| formula | space group | system | method | result |
|---|---|---|---|---|
| monoclinic AlLaNi | P2_1/c, #14 | cadmium substituting for aluminum, substitution level 1/8 | DFT-PBEsol | density of states within about 0.4 eV of the Fermi level 0.657 states/eV per atom |
| KTe2Zr | - | thin (11-20)-oriented layer, thickness t ≈ 8 Å (ordered-cell indices) | DFT-PBEsol | work function 3.45 eV |